DFT results

* Sc2Ti2O5S2 in I4/mmm: r2SCAN Bader volume averaged over Sc sites 9.4 Å^3, Bader volume averaged over Ti sites 7.2 Å^3, Bader volume averaged over O sites 14.2 Å^3, Bader volume averaged over S sites 22.3 Å^3
* Mn2O6Sc in P-31m: r2SCAN+U Mn 3d partial density of states at the Fermi level per eV per Mn atom 0.46, Sc 3d partial density of states at the Fermi level per eV per Sc atom 0.091, O 2p partial density of states at the Fermi level per eV per O atom 1.02
* FeMg2O3 in Cm: r2SCAN+U per-atom electron population of the occupied Fe(3d) states 6.2, iron 3d band centre (filled states only, valence band top at zero) -3.43 eV, per-atom electron population of the occupied O(2p) states 5.4, oxygen 2p band centre (filled states only, valence band top at zero) -3.94 eV
* ordered PdSn0.25Ge0.75 in Pm, Mössbauer signal from 119Sn nuclei: r2SCAN isomer shift at Sn nuclei (CaSnO3 or SnO2 standard) 1.91 mm/s, quadrupole splitting (QS) at the Sn site 0.81 mm/s, EFG V_zz (Sn) -9.75 ×10²¹ V/m², EFG asymmetry parameter η at the Sn site 0.03